First-principles data

crystal, symmetry, case, theory, remark, result
magnesium thallium antimonide (MgTlSb), Pnma, -, r²SCAN+rVV10, -, mean electron effective mass 0.19 electron masses
SrBiO2Br, Cmcm, -, r2SCAN meta-GGA, -, mean electron effective mass 0.64 electron masses
Cs2Ga6Ge3S14, P-3m1, -, r²SCAN+rVV10, -, field gradient Vzz (Cs) 4.98 ×10²¹ V/m²; field gradient's asymmetry (Cs) 0.00; quadrupole coupling size (Cs) 0.413 MHz; highest NQR line (Cs) 0.088 MHz; field gradient Vzz (Ga) 3.50 ×10²¹ V/m²; field gradient's asymmetry (Ga) 0.09
Rb2CuBr3Cl, Immm, -, r²SCAN+U+rVV10, -, site moments (Cu) 0.46 μB; site moments (Cl) 0.10 μB
CuZn2SbSe4, I-42m, -, r²SCAN+rVV10, elastically unstable, density 5.34 g/cm³
yttrium ruthenium silicide (YRuSi3), I4mm, -, r2SCAN meta-GGA, -, interband ε2 (3 eV) 15; interband ε2 (5 eV) 11
Nd2Cu2O2SeS, P4mm, -, HSE06 hybrid DFT, 4f levels left out, computed band gap 2.67 eV
CrOSe, C2/m, -, r2SCAN meta-GGA, -, hole mass (along b) 0.40 m_e; hole mass (at 9° from the normal to the bc plane) 0.79 m_e; hole mass (at 9° from c) 14 m_e
indium plutonium oxide (InPuO4), Cmmm, -, r²SCAN+U, -, "electrons per atom (filled shells, Pu 5f) 4.6; band centre from the valence band top (filled shells, Pu 5f) -1.80 eV; electrons per atom (filled shells, O 2p) 4.7; band centre from the valence band top (filled shells, O 2p) -2.56 eV"
Fe2Pt5, C2/c, -, r2SCAN meta-GGA, -, shear modulus 67.7 GPa; Young's modulus 185 GPa; Poisson ratio 0.37; density 17.6 g/cm³; hydrostatic bulk modulus 231 GPa; universal anisotropy index 0.66
C9H9BrCuN5, P-1, -, r²SCAN+rVV10, -, electron density of states mass 3.1 m_e; effective density of conduction states at 300 K 1.4e+20 per cm³; distance to the next conduction band 0.28 eV; hole mass 18 m_e; hole density of states mass 13 m_e; effective density of valence states at 300 K 1.2e+21 per cm³
Zr4As3P, P-3m1, -, r2SCAN meta-GGA, -, colour CIELAB (L*) 75; colour CIELAB (a*) 2; colour CIELAB (b*) 9; colour CIELAB (C*) 9
gallium molybdenum fluoride (GaMoF6), R-3, -, r²SCAN+U, -, gap slope with pressure 109 meV/GPa; computed gap slope with log volume -3.35 eV; computed least direct gap slope with log volume -3.35 eV; log moment slope with log volume 0.00; hydrostatic bulk modulus 30.7 GPa
potassium copper thorium telluride (K2Cu2ThTe4), C2/m, -, r²SCAN+rVV10, -, distance to the next valence band 0.25 eV
Ba7Fe5Ge2O20, R-3m, -, r²SCAN+U, -, formation energy -2.37 eV per atom
Cs2Bi2NpS6, C2/m, -, r²SCAN+rVV10 shifted to the HSE06 gap, -, computed onset above band gap 0.26 eV; onset of direct absorption at 10 per μm 3.51 eV; direct absorption at 589 nm 0.00 per μm; efficiency of an ideal solar cell 0.5 μm thick by direct absorption 8.1 %
cesium gallium sulfide (Cs3Ga2S4), C2/c, -, r²SCAN+rVV10, -, mean Bader charge (Cs) 0.80 e; mean Bader charge (Ga) 1.05 e; mean Bader charge (S) -1.12 e
SrCaFeSnO6, F-43m, -, r²SCAN+U, -, log moment slope with log volume 0.31; hydrostatic bulk modulus 163 GPa
NiSeO2, P1, -, r²SCAN+U, -, elastic constant (C44) 28.5 GPa; elastic constant (C55) 13.1 GPa; elastic constant (C66) 17.3 GPa; elastic constant (C14) -8.3 GPa; elastic constant (C15) -1.0 GPa; elastic constant (C16) -3.0 GPa
Mg2ZnInGa intermetallic, P2_1/m, -, r2SCAN meta-GGA, "metallic, and in good metals electrons carry most of the heat", bulk over shear modulus 2.51; longitudinal sound speed 4.06 km/s; transverse sound speed 2.07 km/s; mean sound speed 2.32 km/s; Debye temperature 252 K; minimum lattice thermal conductivity 0.61 W/(m K)
FeCo2Pt intermetallic, I-4m2, -, r2SCAN meta-GGA, -, mean Bader basin volume (Fe) 10.2 Å³; mean Bader basin volume (Co) 10.8 Å³; mean Bader basin volume (Pt) 17.8 Å³
C10H8Hg2N6S4, C2/c, -, r²SCAN+SOC, -, valence spin splitting 0.00 meV; valence spin splitting coefficient α 0.00 eV Å; conduction spin splitting 0.00 meV; conduction spin splitting coefficient α 0.00 eV Å
Mn2Sn intermetallic, P6_3/mmc, -, r2SCAN meta-GGA, -, nearest neighbours (Mn–Sn) 2.70 Å; nearest neighbours (Mn–Mn) 2.81 Å
cesium thallium molybdenum oxide (CsTlMo2O8), P-3m1, -, HSE06 hybrid DFT, -, computed least direct gap 4.74 eV; computed band gap with spin-orbit coupling 4.75 eV; computed least direct gap with spin-orbit coupling 4.75 eV
Fe6CoAl, Cmmm, -, r2SCAN meta-GGA, -, mean Bader basin volume (Fe) 12.5 Å³; mean Bader basin volume (Co) 12.1 Å³; mean Bader basin volume (Al) 8.1 Å³
BaCu2(TeO3)2Cl2, P21, -, r²SCAN+U, -, mean Bader charge (Ba) 1.67 e; mean Bader charge (Cu) 1.21 e; mean Bader charge (Te) 2.34 e; mean Bader charge (Cl) -0.72 e; mean Bader charge (O) -1.22 e
praseodymium iridium germanide (PrIrGe), Pnma, -, r2SCAN meta-GGA, -, mean Bader basin volume (Pr) 19.5 Å³; mean Bader basin volume (Ir) 23.5 Å³; mean Bader basin volume (Ge) 17.4 Å³
MnIn2GeO6, R3, -, r²SCAN+U, -, field gradient Vzz (Mn) 3.13 ×10²¹ V/m²; field gradient's asymmetry (Mn) 0.00; quadrupole coupling size (Mn) 25.0 MHz; highest NQR line (Mn) 7.50 MHz; field gradient Vzz (Ge) 0.85 ×10²¹ V/m²; field gradient's asymmetry (Ge) 0.00
rubidium neptunium vanadium bromide (RbNpVBr6), P-31c, -, r²SCAN+U+rVV10 shifted to the HSE06 gap, -, refractive index at 589 nm (across c) 1.78; refractive index at 589 nm (along c) 1.73
titanium tungsten oxide (TiWO4), P2/m, -, r²SCAN+U, -, formation energy -2.63 eV per atom
LaIr2GaSn, P4/nmm, 193Ir Mössbauer spectrum, r2SCAN meta-GGA, -, mean isomer shift against Ir metal -0.03 mm/s
cesium lithium barium bromide (CsLi2BaBr5), P4/mmm, -, r²SCAN+rVV10, -, "electrons per atom (filled shells, Cs 5p) 6.0; band centre from the valence band top (filled shells, Cs 5p) -6.47 eV; electrons per atom (filled shells, Ba 5p) 6.0; band centre from the valence band top (filled shells, Ba 5p) -11.15 eV; electrons per atom (filled shells, Br 4p) 5.8; band centre from the valence band top (filled shells, Br 4p) -1.11 eV"